- tetragonal FeCsF₄ [P4/mmm, #123]: r2SCAN+U largest local moment 4.03 μ_B, saturation magnetisation μ_0M_s 0.00 T, FM stabilisation energy against the most favourable competing order -107 meV per magnetic atom